DFT results

Q: What does PBEsol give for AlGaS2Te (Cc)?
A: The electron effective mass is 0.36 m_e.

Q: What does PET-OMat-S+D3(BJ) (machine-learned potential) give for ZnIn<sub>2</sub>SiO<sub>6</sub> (R-3) (remark: without LO-TO splitting)?
A: The highest zone-center phonon is 709 cm-1.

Task: estimate the HSE06 result for MgLi<sub>2</sub>SnTe<sub>4</sub> (I-4) (under an applied pressure of 1 GPa) (remark: without LO-TO splitting).
Answer: highest zone-center phonon 340 cm-1

Q: What does HSE06 give for NaAuAl<sub>2</sub>Se<sub>4</sub> (I-4) (remark: doubtful: it includes the strain energy of another functional's geometry)?
A: The energy of mixing from NaAlSe2 and AuAlSe2 in the I-42d structure is 14.14 meV/atom.

Q: What does r2SCANh give for SrCaHgGe (I-4m2)?
A: The volume is 27.5 Å³/atom.

Task: estimate the r²SCAN result for MnAu<sub>2</sub> (I4/mmm).
Answer: density of states within about 0.2 eV of the Fermi level 0.319 states/eV per atom, spin polarisation near the Fermi level -14.46 % and largest spin moment on one atom 4.213 μB
Measurements on it find an ordered moment of 3 μB (CaC2 type, for Mn).

Q: What does PET-OMAD-S (machine-learned potential) give for Ge<sub>9</sub>C (R3m) (-1.6% axial strain in the [0001] direction) (remark: without LO-TO splitting)?
A: The highest zone-center phonon is 622 cm-1.

Task: estimate the HSE06 result for Rb<sub>3</sub>AuC<sub>4</sub>N<sub>4</sub> (R3c) (remark: doubtful: the cell isn't fully relaxed).
Answer: volume 23.4 Å³/atom

Q: What does HISS give for Ga₂InZr (I4̄m2, No. 119)?
A: The density of states within about 0.2 eV of the Fermi level is 0.230 states/eV per atom and the mean Fermi velocity is 9.184 10⁵ m/s.

Task: estimate the PBEsol result for Nb2Ir3 (Immm).
Answer: volume 15.3 Å³/atom

Task: estimate the LDA result for ordered GeS<sub>0.2</sub>Se<sub>0.6</sub>Te<sub>0.2</sub> (R3m) (remark: doubtful: it relaxed to a cell whose proportions differ from the given one's by over 8%).
Answer: volume 22.3 Å³/atom

Q: What does PBEsol give for ordered Sc<sub>0.5</sub>In<sub>0.25</sub>Ga<sub>0.25</sub>N (Amm2)?
A: The static dielectric constant is 12.5.

Task: estimate the PET-OMAD-S+D3(BJ) (machine-learned potential) result for zinc metasilicate (R3c).
Answer: elastic constant C44 134.0 GPa, Poisson's ratio (Hill average) 0.260, longitudinal speed of sound in a polycrystal 9.038 km/s, transverse speed of sound in a polycrystal 5.148 km/s and elastic Debye temperature 841.1 K

Task: estimate the PBEsol result for NbTiZnIn (P4mm).
Answer: lowest optical phonon at the zone centre (negative if imaginary) 104.9 cm⁻¹, resistivity from phonons at 300 K (in the basal plane) 12.93 μΩ cm, resistivity from phonons at 300 K (along c) 58.97 μΩ cm, electron-phonon coupling constant λ 0.237 and electrons' mean free path at 300 K 8.991 nm

Task: estimate the PBEsol result for CuBiW<sub>2</sub>O<sub>8</sub> (P1) ((001) biaxial strain, ε = -1%) (remark: doubtful).
Answer: mean electronic relative permittivity 6.727 and long-wavelength refractive index (mean over directions) 2.594

Q: What does r²SCAN give for Ba8PdPtP2 (C2/m)?
A: The formation energy is -0.78 eV/atom.